Simulation summary

Hg<sub>4</sub>Se<sub>5</sub>TeZn<sub>2</sub> (P3m1, #156) by HISS -> calculated lowest direct band-gap energy E<sub>dir</sub> 0.179 eV
GaHf<sub>2</sub>In (Amm2, #38) by HISS -> calculated bandgap energy 0.00 eV
TaNbPd4 (Pmmm) by PET-OMAD-S (machine-learned potential) -> lowest Γ-point phonon frequency excluding acoustic modes (imaginary reported as negative) 76.16 cm-1
Ca4Se3Te (I4/mmm) by DFT (PBEsol) -> elastic stiffness constant C<sub>13</sub> 17.47 GPa, elastic stiffness constant C<sub>33</sub> 112.1 GPa, elastic stiffness constant C<sub>44</sub> 24.52 GPa, ν<sub>H</sub> 0.231, speed of sound (longitudinal, polycrystalline) 4.721 km s⁻¹, speed of sound (shear waves, polycrystal) 2.792 km s⁻¹
Cd<sub>3</sub>Mg<sub>2</sub>SeTe<sub>4</sub> (R3m, #160) by PET-MAD-S 1.6 (machine-learned potential) -> V/N 33.2 Å3/atom
VSnO2 (R-3m) by DFT (PBEsol) -> average DOS within approximately ±0.2 eV of the Fermi level 0.980 states/eV per atom, average v<sub>F</sub> 2.099 10⁵ m/s, near-E<sub>F</sub> spin polarization 89.72 %, elastic stiffness constant C<sub>11</sub> 145.6 GPa, elastic stiffness constant C<sub>12</sub> 156.7 GPa, elastic stiffness constant C<sub>13</sub> 82.82 GPa
Cu<sub>4</sub>SnZr (F-43m, #216) by DFT (PBEsol) -> calculated bandgap energy 0.00 eV
Ag<sub>2</sub>AuF<sub>6</sub>Ga (C2/m, #12) by HSE06 hybrid DFT -> lowest Γ-point phonon frequency excluding acoustic modes (imaginary reported as negative) 40.19 cm-1
O<sub>4</sub>WY (Cmmm, #65) by HSE06 hybrid DFT (remark: doubtful: a missing or small moment may come from starting with too little spin, or none) -> average DOS within approximately ±0.2 eV of the Fermi level 0.345 states/eV per atom
Cu<sub>3</sub>O<sub>2</sub>Tl (P-3m1, #164) by DFT (PBEsol) (remark: doubtful: it relaxed to a cell whose proportions differ from the given one's by over 8%) -> V/N 15.2 Å3/atom
AgAuGa<sub>4</sub>In<sub>2</sub>La<sub>2</sub> (C2, #5) by r2SCAN meta-GGA -> average DOS within approximately ±0.4 eV of the Fermi level 0.300 states/eV per atom, highest zone-center phonon frequency of the computed cell 222.8 cm-1, LaAuInGa<sub>2</sub>–LaAgInGa<sub>2</sub> mixing energy (Imm2 endmembers as reference) 1.828 meV per atom
tetragonal C<sub>2</sub>Y (I4/mmm, #139), biaxially strained by +2% in the (001) plane, cell otherwise fixed by HISS -> average DOS within approximately ±0.2 eV of the Fermi level 0.221 states/eV per atom, average v<sub>F</sub> 10.68 10⁵ m/s, strain-induced change in total energy 8.721 meV per atom, mean in-plane stress σ<sub>∥</sub> (positive = tensile) 4.878 GPa